Calculated properties

compound, symmetry, case, functional, remark, result
CoNi4Ag3, P4mm, (100) in-plane biaxial strain of +1.5%, PBEsol, -, magnetic moment 0.47 μB per atom
TaSSe, -, "free-standing 2D crystal, +2% uniaxial strain along the shortest lattice vector", PET-OMat-S (machine-learned potential), without LO-TO splitting, highest zone-center phonon 354 cm⁻¹
HfNi7, P-6m2, -, PBEsol+DMFT, -, largest lasting moment of a d shell in the paramagnet 0.280 μB; largest instantaneous moment of a d shell 1.048 μB; mass enhancement of the quasiparticles 1.796
AuCdAlTe3, Cm, -, vdW-DF-cx, -, volume 32.1 Å³ per atom
CrAl3, I4/mmm, uniaxial [001] strain of +1%, PBEsol, not the ground state, density of states within about 0.2 eV of the Fermi level 0.464 states/eV per atom; spin polarisation near the Fermi level 15.89 %; largest spin moment on one atom 2.099 μB; magnetocrystalline anisotropy (positive for an easy axis) 0.008 meV/atom; magnetocrystalline anisotropy per volume (positive for an easy axis) 0.092 MJ/m³; orbital moment of the most magnetic element -0.006 μB
Fe3PtPdNi7, Pmmm, -, PBEsol, -, formation energy -0.06 eV per atom
KAg3S2, R-3m, -, vdW-DF-C09, -, formation energy -0.41 eV per atom
Cu2ZnGeTe3Se, Cm, Cm order with 50% unlike pairs, r2SCAN, -, lattice constant a 8.362 Å; lattice constant b 8.395 Å; lattice constant c 7.199 Å; density 5.850 g/cm³; mean distance to the nearest neighbour 2.480 Å
VPd5, Cmmm, -0.8% biaxial strain in the (100) plane, LDA, -, magnetic moment 0.12 μB per atom
MgCdHg2Te4, I-4m2, -, r2SCAN, -, calculated band gap 0.00 eV
Cs2LiRhF6, P-3m1, uniaxial [11-20] strain of +2%, PBEsol, -, volume 17.1 Å³ per atom
CaLaYCu6, P6/mmm, -, PBEsol, -, density 6.402 g/cm³; mean distance to the nearest neighbour 2.624 Å; lattice constant a 7.300 Å; lattice constant c 7.297 Å; mean distance from the Y site to its 12 nearest neighbours 3.027 Å